crystal & symmetry & system & functional & remark & result \\
\hline
zinc-blende AlP & - & Zn_i, charge state +2, free-carrier scattering neglected, defect concentration 1 × 10²⁰ cm⁻³ & r²SCAN + T-matrix and Boltzmann transport & this method missed its lab check on dopants that give free carriers; the defect's scattering is probably a little low & mean defect-induced phonon scattering rate at 1 THz 0.25 ns⁻¹; mean defect-induced phonon scattering rate at 1.5 THz 1.8 ns⁻¹; mean defect-induced phonon scattering rate at 2 THz 9.7 ns⁻¹; mean defect-induced phonon scattering rate at 3 THz 200 ns⁻¹; mean defect-induced phonon scattering rate at 4 THz 120 ns⁻¹; mean defect-induced phonon scattering rate at 6 THz 120 ns⁻¹ \\
ZnInGaO4 & R3m & As_O, ordered structure, O site coordinated by 1 Ga and 3 Zn, neutral charge state, 1 unpaired electron, defect concentration 1×10²⁰ cm⁻³ & PBEsol (partly with r²SCAN force constants) + T-matrix and Boltzmann transport & the same calculation in r2SCAN missed its lab check; leaves out scattering by the defect's spin or reorientation; the real, disordered material conducts heat much less well & mean defect-induced phonon scattering rate at 0.5 THz 0.24 ns⁻¹; mean defect-induced phonon scattering rate at 1 THz 7.0 ns⁻¹; mean defect-induced phonon scattering rate at 1.5 THz 130 ns⁻¹; mean defect-induced phonon scattering rate at 2 THz 180 ns⁻¹; mean defect-induced phonon scattering rate at 3 THz 110 ns⁻¹; mean defect-induced phonon scattering rate at 4 THz 77 ns⁻¹ \\